BeInAlTeSe3 (space group P1), pressurized to 3 GPa / PBE0 / calculated smallest direct gap 2.943 eV
Mg2PtO4 (space group Imma) / r2SCAN meta-GGA / formation energy -2.00 eV/atom
Ca2Y2AgAuTe6 (space group Amm2), (001)-plane biaxial strain: -1% / PET-OMat-S+D3(BJ) (machine-learned potential) / volume 27.7 Å³/atom
Sc2HfN (space group Immm) / DFT (PBEsol) / density of states within about 0.2 eV of the Fermi level 0.812 states/eV per atom / mean Fermi velocity 2.843 10⁵ m/s / shear modulus (Hill average) 37.94 GPa / Young's modulus (Hill average) 101.8 GPa / Poisson's ratio (Hill average) 0.341 / longitudinal speed of sound in a polycrystal 4.848 km/s
L12 TaCo3 (space group Pm-3m), +2.4% biaxial strain in the (111) plane, other dimensions held / EAM (force field) / lowest optical phonon at the zone centre (negative if imaginary) 142.6 cm⁻¹
CoAl7 (space group P2/m) / HSE06 hybrid DFT / density of states within about 0.2 eV of the Fermi level 0.326 states/eV per atom
GeSi2 (space group I41/amd), at 0.5 GPa / r2SCAN meta-GGA / change in volume -0.554 %
MgCd2Zn3O6 (space group P3m1) / r2SCAN meta-GGA / volume 13.2 Å³/atom
lime (CaO), +5.4% shear, axes [110] and [001] / DFT-LDA / calculated band gap 3.25 eV; vs measured: unstrained CaO (rocksalt, Fm-3m): band gap 6.9 eV
cubic MgSiO3 perovskite / DFT (PBEsol) / formation energy -2.49 eV/atom; vs measured: MgSiO3 (enstatite, Pbca): formation enthalpy -1548.9 kJ/mol (298 K)
Ge2Si5C (space group Pmm2) / r2SCAN meta-GGA / lowest optical phonon at the zone centre (negative if imaginary) 102.8 cm⁻¹
Sc3Cu2Zn (space group P4/mmm), under uniaxial strain of -0.5% in the [110] direction / r2SCAN meta-GGA / volume 17.4 Å³/atom
BeO (space group F-43m), +2% biaxial strain in the (110) plane / MS2 / energy relative to the unstrained cell 8.453 meV/atom / mean in-plane stress, positive in tension 10.22 GPa
Ti2N2O (space group I4/mmm), cell parameters taken from Hf2N2O / M06-2X / calculated band gap 4.65 eV
Mg2ScPd2 (space group C2/m), under uniaxial strain of -0.8% in the [001] direction / r2SCAN meta-GGA (remark: without LO-TO splitting) / highest zone-center phonon frequency 280 cm-1
Cd3Al2GaSb3Te3 (space group Cm) / MVS / calculated band gap 2.03 eV